Calculated properties

[r²SCAN] Ti8N5 (P-4m2), dilute Pd solute: heat of solution of Pd on N's site = 2.73 eV, heat of solution of Pd on N's site at saturation = 3.60 eV, change of volume by one atom of Pd on N's site = 19.0 Å³